With r²SCAN+rVV10, we obtain for a surface F atom (bonded to 3 Zn; 1.2 Å below the adsorbate-free surface's top heavy atom) beside reacted ClF3 (split into ClF2 (on O and Zn) and F (on Zn)) on fluorinated wurtzite ZnO(10-10) (F coverage 11.9 nm⁻²) (coverage = 0.75/nm2) (remark: the surface is metastable, as it has a lower form; other products may be lower) a shortest bond length F-Zn of 1.90 Å and a longest bond length F-Zn of 2.17 Å. Calculations on a Ge-on-Zr substitution (GeZr) in monoclinic zirconium dioxide (space group No. 14) (neutral charge state) with r2SCAN yield a distance from Ge to O (the 4th nearest O) of 1.95 Å, a stretching force constant between Ge and O (the 4th nearest O) of 3.1 eV/Å², a distance from Ge to O (the 5th nearest O) of 1.98 Å, a stretching force constant between Ge and O (the 5th nearest O) of 2.3 eV/Å², a distance from Ge to O (the 6th nearest O) of 2.12 Å and a stretching force constant between Ge and O (the 6th nearest O) of -3.1 eV/Å². Calculations on the aqueous cleavage of the Si-O bond of SiF-O at a corner of the cage Si4O6, whose other corners bear H (a cluster model of SiO2) by water (helped by H3PO4) (3 further explicit waters, etchant at 1 mol/L, associative path) with r²SCAN-D4/SMD//B3LYP-D4 (remark: this method missed its lab check; the change with temperature is unreliable) yield a log10 of the Eyring rate per bond in s⁻¹ (80 °C, 1 mol/L of etchant) of 6.6 and a log10 of the Eyring rate per bond in s⁻¹ (160 °C, 1 mol/L of etchant) of 6.0. Calculations on an O atom (bonded to 3 Pt of the surface) of adsorbed atomic O on uncovered (111) face of platinum (coverage = 0.94/nm2) with RPBE ΔSCF on r²SCAN+rVV10 geometries (remark: not checked against measurements) yield a core-level O 1s binding-energy shift (relative to O bonded to 2 H in gaseous H2O, after adding the adsorbate-free surface's work function) of -4.31 eV.